DFT results

SiH2N(CH3)2(ads) → SiHN(CH3)2(ads) + H(ads) on CoSi2(110) with mixed Co/Si termination was studied in r²SCAN+rVV10//rev-vdW-DF2 (remark: the same calculation in rev-vdW-DF2 missed its lab check), where its barrier height from the adsorbed reactant to the transition state equals 0.08 eV.
Sc on Ga's site next to a vacancy of N in wurtzite GaN (P63mc) (charge +2, spin 1/2, about Cs symmetry, nucleus: Ga with 3 N at 1.88 to 1.90 Å, 3.34 Å from the atom with the most spin, mean of 2 alike) was studied in PBEsol on HSE06 geometries (remark: the isotropic part lacks core polarization), where its isotropic hf interaction constant a of ⁶⁹Ga equals 54.0 MHz and its axial hyperfine coupling constant b of ⁶⁹Ga (with A∥ = a + 2b) equals 26.3 MHz.